Calculated properties

r2SCAN+rVV10 predicts that Pm-3n V3Ge(100) on P4/mmm Ba2Nb5O9(001) has an ideal work of separation (W_sep) of 2.24 J/m2, a minimum atom–atom distance between film and substrate of 1.87 angstrom and a Φ(V₃Ge) − Φ(Ba₂Nb₅O₉) of 0.530 eV.
r2SCAN+rVV10 gives cubic CoAl (100) deposited on cubic TaN (100) an ideal work of separation (W_sep) of 4.44 J/m2, a minimum atom–atom distance between film and substrate of 2.13 angstrom and a Φ(CoAl) − Φ(TaN) of 1.38 eV.
r2SCAN+rVV10 gives Fm-3m Ni(100) on Pa-3 MgTe2(100) (remark: this method failed a lab check: work of separation) an ideal work of separation (W_sep) of 1.81 J/m2.
r2SCAN+rVV10 gives rhombohedral AlF₃ (101̄4) deposited on cubic CdS (110) an ideal work of separation (W_sep) of 0.683 J/m2, a minimum atom–atom distance between film and substrate of 2.23 angstrom and an interface dipole of 2.07 eV.
r2SCAN+rVV10 gives orthorhombic GeS (100) deposited on rhombohedral Bi₄Te₃ (101̄4) an ideal work of separation (W_sep) of 0.327 J/m2, a minimum atom–atom distance between film and substrate of 2.93 angstrom and an interface dipole of -0.0369 eV.
r2SCAN+rVV10 gives orthorhombic MoGe₂ (001) deposited on tetragonal WSi₂ (101) an ideal work of separation (W_sep) of 3.20 J/m2, a minimum atom–atom distance between film and substrate of 2.35 angstrom and a Φ(MoGe₂) − Φ(WSi₂) of -0.921 eV.
r2SCAN+rVV10 gives R-3m AgScO2(0001) on P63mc GaN(0001)A an ideal work of separation (W_sep) of 1.68 J/m2, a minimum atom–atom distance between film and substrate of 2.02 angstrom and an interface dipole of -1.47 eV.
r2SCAN+rVV10 predicts that orthorhombic CaTiO₃ (010) deposited on tetragonal Cu₂ZnGeS₄ (001) has an ideal work of separation (W_sep) of 0.949 J/m2, a minimum atom–atom distance between film and substrate of 1.91 angstrom and an interface dipole of -1.89 eV.